DFT results

According to HSE, the B–vacancy complex (B_Ga–V_Ga) in wurtzite gallium nitride (charge 0, spin 3/2, about C1 symmetry, nucleus: Ga with 4 N at 1.93 to 1.99 Å, 1.99 Å from the atom with the most spin) (remark: the isotropic part lacks core polarization) has a principal value of A(⁶⁹Ga) closest to zero of -31.4 MHz, a middle principal value of A(⁶⁹Ga) by magnitude of -32.4 MHz and a principal value of A(⁶⁹Ga) with the greatest magnitude of -33.5 MHz.
At the HSE level, F on O's site next to Li on Zn's site in InGaZnO4 (P2/m) (Ga and Zn ordered in rows, charge +1, spin 1/2, on the O site with 3 In and 1 Zn at a mean 2.12 Å, about Cs symmetry, nucleus: Ga with 5 O at 1.85 to 2.09 Å, 1.97 Å from the atom with the most spin, mean of 2 alike) (remark: the isotropic part lacks core polarization) shows a principal value of A(⁶⁹Ga) closest to zero of -65.1 MHz, a middle principal value of A(⁶⁹Ga) by magnitude of -66.9 MHz and a principal value of A(⁶⁹Ga) with the greatest magnitude of -69.1 MHz.
At the HSE level, Co on Ga's site in beta-Ga2O3 (C2/m) (charge +1, spin 1/2, on the Ga site with 6 O at a mean 2.00 Å, about Cs symmetry, nucleus: Ga with 4 O at 1.82 to 1.90 Å, 3.3 Å from the atom with the most spin) (remark: the isotropic part lacks core polarization) shows a principal value of A(⁶⁹Ga) closest to zero of 10.7 MHz, a middle principal value of A(⁶⁹Ga) by magnitude of 10.8 MHz and a principal value of A(⁶⁹Ga) with the greatest magnitude of 16.1 MHz.